1. Ti4Te5S3 (Cm): LDA density of states within about 0.4 eV of the Fermi energy 0.473 states/eV per atom
2. Cs2KRbMg2Cd2Sb4 (Fmm2), +2.4% uniaxial strain along [100]: M11 calculated direct gap Eg,dir 4.862 eV
3. trigonal Nb3WTi2C6 (No. 164): r2SCAN+SOC ΔEf -0.68 eV atom⁻¹
4. μ-Nb6Co7 (No. 166), ε_[0001] = +2%, uniaxial: PBEsol volume per atom 13.3 A^3/atom
5. monoclinic Cd4Se3Te (No. 8), (100) biaxial strain, ε = +2.4%: mBJ me* 0.17 m₀
6. monoclinic Mg2Cd2Se3Te (No. 5): PBEsol directionally averaged hole effective mass (harmonic mean) 0.325 m₀, modulus of rigidity (Hill average) 14.35 GPa, VRH-averaged elastic modulus E 39.05 GPa, isotropic Poisson ratio (VRH) 0.360, vL (polycrystal) 3.774 km/s
7. tetragonal IrWO4 (No. 109), +1.6% uniaxial deformation along [100], cell otherwise fixed: CHGNet 0.3.0 (machine-learned potential) E_strain 0.418 meV/atom, uniaxial stress (tension positive) 2.890 GPa
8. AgCuHgSnTe4 (I-4), +3% uniaxial strain along [100]: BEEF-vdW calculated VBM–CBM gap 0.00 eV
9. trigonal Ac2SeTeH2 (No. 164): SevenNet-l3i5 (machine-learned potential) ΔEf -1.36 eV atom⁻¹
10. trigonal W2Mo2SeTe7 (No. 156): LDA directionally averaged hole effective mass (harmonic mean) 1.505 m₀
11. BaCd2 (Imma): HSE06 Debye characteristic temperature from elastic data 92.86 K
12. Sr2RhPt3Si4 (P-4m2): AM05 density of states within about 0.2 eV of the Fermi energy 0.456 states/eV per atom
13. Na6CrFeSi2C2O14 (Pm), +0.75% shear strain between [010] and [100]: HSE06 (remark: not the ground state) net magnetization 0.31 μ_B/atom
14. monoclinic Ag10AlCd (No. 12), (010) biaxial strain, ε = -1.5%: PBEsol density of states within about 0.4 eV of the Fermi energy 0.275 states/eV per atom, E_strain 3.929 meV/atom, average in-plane normal stress (+ tensile, − compressive) -2.612 GPa
15. tetragonal LaAgAsF (No. 129): PET-MAD-S 1.6 (machine-learned potential) modulus of rigidity (Hill average) 37.31 GPa, VRH-averaged elastic modulus E 97.01 GPa, elastic stiffness c11 151.6 GPa, elastic stiffness c12 54.51 GPa, elastic stiffness c13 63.51 GPa, elastic stiffness c33 86.82 GPa
16. tetragonal CuInSiTe4 (No. 82): PBEsol+D3(BJ) modulus of rigidity (Hill average) 17.42 GPa, VRH-averaged elastic modulus E 45.54 GPa, elastic stiffness c11 59.80 GPa, elastic stiffness c12 21.51 GPa, elastic stiffness c13 35.53 GPa
17. orthorhombic RhNiAgIn3 (No. 38), (001) biaxial strain, ε = -1%: PBEsol volume per atom 16.6 A^3/atom
18. monoclinic Fe2Pt3Mn2 (No. 12): PBEsol (remark: not the ground state) average Mn-site bond length (12 nearest neighbors) 2.704 Å
19. CdNiOS (P4/nmm): MS2 (remark: doubtful: it includes the strain energy of another functional's geometry) ΔEf -0.57 eV atom⁻¹
20. rhombohedral NiMoF6 (No. 148), ε_[0001] = +2.4%, uniaxial: PBEsol+SOC net magnetization 0.00 μ_B/atom
21. ZrSe2 (R-3m): LDA bulk modulus B0 37 GPa
22. In2Al5As6P (R3m): WC (remark: doubtful) me* 0.34 m₀
23. rhombohedral Ga7P2As2Sb3 (No. 160): r2SCAN ΔEf -0.31 eV atom⁻¹
24. monoclinic YZnIn (No. 12): LDA density of states within about 0.2 eV of the Fermi energy 0.713 states/eV per atom